Simulation summary

Crystal; Case; Method; Remark; Result
CF adsorbed on the clean α-Al2O3(0001) surface; not dissociated, surface concentration 0.73E14 cm-2; r2SCAN+rVV10 in VASP; "not checked against measurements; at best metastable, as a reacted form is lower in r2SCAN+rVV10"; adsorption energy (negative if bound) -1.76 eV
a shorted capacitor of polar (Pca21) HfO2 (001) between Cu(111) electrodes; 8 cation planes thick, fcc Cu strained to fit the film, abrupt single-domain model, polarization counted from cubic fluorite; r2SCAN+rVV10; "not checked against measurements; the electrode is strained by up to 5.3%"; out-of-plane electric field in the film (negative if it opposes the polarization) 1.4 MV/cm
hydrogen adatom on free-standing single-layer phosphorene; -; hybrid DFT (HSE06); not checked against measurements; formation energy when neutral (from H2 gas) 1.06 eV
amorphous Hf0.5Zr0.5O2 on amorphous SiO2; "O atom (bonded to 3 Hf at 2.00 to 2.19 Å; 4.4 Å into the amorphous Hf0.5Zr0.5O2 from the interface) in a stack"; r2SCAN ΔSCF on HSE06 geometries; "atoms' shifts narrowly missed their lab check; one small model of the interface"; core-level O 1s binding-energy shift (relative to the mean line inside the amorphous Hf0.5Zr0.5O2) -0.37 eV
amorphous indium gallium zinc oxide (In:Ga:Zn = 2:2:1 in atomic ratio) with interstitial hydrogen; local coordination 2 In, mean of 6 sites; hybrid DFT (HSE06); "a learned potential made the glass; not checked against measurements; in r2SCAN it would probably ionise first at some sites"; lowest single-hop barrier (charge -1, H moves among the metals) 0.70 eV
indium zinc oxide (amorphous, 1 In per 3 Zn); hydroxyl's O at interstitial H (charge +1); LAK on r2SCAN geometries; "such values missed their lab check; a learned potential made the glass; some sites include a lasting rearrangement of the glass"; "size of the quadrupole coupling C_Q of ¹⁷O (mean over 15 sites) 5.02 MHz; size of the quadrupole coupling C_Q of ¹⁷O (lowest of 15 sites) 3.51 MHz; size of the quadrupole coupling C_Q of ¹⁷O (highest of 15 sites) 6.59 MHz; scatter (1σ) of the size of the quadrupole coupling C_Q of ¹⁷O (over 15 sites) 0.99 MHz; size of the quadrupole coupling C_Q of ¹⁷O (mean over the 3 sites where it's bonded to 1 In and 2 Zn) 5.66 MHz; size of the quadrupole coupling C_Q of ¹⁷O (mean over the 9 sites where it's bonded to 3 Zn) 5.00 MHz"
Si3N4(0001) (β phase, bare surface); etch step HBr(g) → Br (on 1 Si) + H (on 1 N) (HBr splitting its H-Br bond, starting over Si and N), A = 1.50 nm² per surface cell; RPBE//r2SCAN+rVV10; "not checked against measurements; the surface is metastable, as it has a lower form"; "adsorption energy before reaction (negative if bound) -0.28 eV; reaction energy (from the separated reactants to the product) -2.79 eV"
amorphous In-Ga-Zn oxide (In:Ga:Zn = 1:3:6); nearest metal to an H on metal at an O vacancy holding one H (charge +1); r2SCAN ΔSCF; "not checked against measurements; a learned potential made the glass; without the cell's charged background, about 0.2 eV higher per unit of positive charge; some sites include a lasting rearrangement of the glass"; "core-level Ga 2p binding-energy shift (relative to its element's mean in the defect-free film, mean over 8 sites where that is Ga) 0.19 eV; core-level Ga 2p binding-energy shift (relative to its element's mean in the defect-free film, lowest of 8 sites where that is Ga) -0.19 eV; core-level Ga 2p binding-energy shift (relative to its element's mean in the defect-free film, highest of 8 sites where that is Ga) 0.46 eV"
gas-phase unimolecular decomposition of the WFCl5 cation to WCl5 + F⁺; -; ωB97M-V//ωB97X-D3(BJ); not checked against measurements; dissociation energy at 0 K 10.73 eV
H/Si0.5Ge0.5(100)-(2×1) with 1 H on every dimer atom; reaction Si-H* + SiH3(NiPr2) → Si-SiH3* + HNiPr2 (ligand exchange on a hydrogen-ended surface), lateral cell area of 1.22 nm²; r2SCAN+rVV10; one random arrangement of the alloy; length of the new Si-Si bond in the product 2.33 Å
SiH2(NHtBu)2 adsorbed on Ge(100)-(2×1), with one Cl on each dimer atom; not dissociated, surface concentration 0.39E14 cm-2; HSE06-D3//r2SCAN+rVV10; not checked against measurements; adsorption energy (negative if bound) -0.54 eV
α-cristobalite SiO2(101) with 4.9 F atoms per nm²; "etch step (*O)2SiF2 + H(g) → (*O)SiHF2 + *O• (H• breaking the Si-O back bond, from the Si side; once the site has reacted with 1 HF), A = 1.63 nm² per surface cell"; HSE06-D3(BJ)//r2SCAN+rVV10 with a CCSD(T) cluster correction; not checked against measurements; adsorption energy before reaction (negative if bound) -0.03 eV